Computed values

## CaHf(BO3)2 (R-3)
r2SCAN results
nearest neighbours (B–O): 1.38 Å
nearest neighbours (Hf–O): 2.08 Å
nearest neighbours (Ca–O): 2.40 Å

## Sr3In(BO3)3 (R-3, no. 148)
r2SCAN results
nearest neighbours (B–O): 1.36 Å
nearest neighbours (In–O): 2.14 Å
nearest neighbours (Sr–O): 2.49 Å

## Zr2Sb (I4/mmm, no. 139)
r2SCAN results
nearest neighbours (Zr–Zr): 2.92 Å
nearest neighbours (Zr–Sb): 2.94 Å

## La4O4SeS2 (Amm2)
r2SCAN results
nearest neighbours (S–S): 2.16 Å
nearest neighbours (La–O): 2.34 Å
nearest neighbours (La–Se): 3.19 Å

## LiAlSi2O6·H2O (P1)
r2SCAN results
nearest neighbours (H–O): 0.97 Å
nearest neighbours (Si–O): 1.59 Å
nearest neighbours (Al–O): 1.72 Å
nearest neighbours (Li–O): 1.93 Å

## ε-Ti2N (P42/mnm)
r2SCAN results
nearest neighbours (Ti–N): 2.07 Å

## Cs2NaAl3F12 (R-3m, no. 166)
r2SCAN results
nearest neighbours (Al–F): 1.76 Å
nearest neighbours (Na–F): 2.28 Å
nearest neighbours (Cs–F): 3.03 Å

## AlCrSbO6 (P4_2nm, no. 102)
r²SCAN+U results
nearest neighbours (Al–O): 1.89 Å
nearest neighbours (Cr–O): 1.90 Å
nearest neighbours (Sb–O): 1.97 Å

## SmCoC2 (Cc, no. 9)
r2SCAN results
nearest neighbours (C–C): 1.38 Å
nearest neighbours (Co–C): 1.92 Å
nearest neighbours (Sm–C): 2.67 Å

## Li3RhH4 (Cmcm)
r2SCAN results
nearest neighbours (Rh–H): 1.66 Å
nearest neighbours (Li–H): 1.91 Å

## Ba2N2F (C2/c)
r2SCAN results
nearest neighbours (N–N): 1.28 Å
nearest neighbours (Ba–N): 2.51 Å
nearest neighbours (Ba–F): 2.85 Å

## YCuSeS (P3m1, no. 156)
r2SCAN results
nearest neighbours (Cu–S): 2.28 Å
nearest neighbours (Cu–Se): 2.46 Å
nearest neighbours (Y–S): 2.69 Å